DFT results

[rev-vdW-DF2] amorphous SiO2 surface with 4.1 OH groups per nm², band of the rock of CH3 bonded to C (mixed with the twist of CH2 bonded to C and Si; wag of CH2 bonded to C and Si; the higher in wavenumber of 2 such; one mode per cell) at the reacting site before the step O-H* + O-Si(nPr)Cl2* → (O)2Si(nPr)Cl* + HCl (earlier: Si(nPr)Cl3 binds at O-H and loses Cl as HCl), simulation cell of 1.5 nm² (remark: not checked against measurements; one small patch, and a learned potential made the glass): infrared intensity I_⊥ (per cell, field perpendicular to the surface plane) = 0.0 km/mol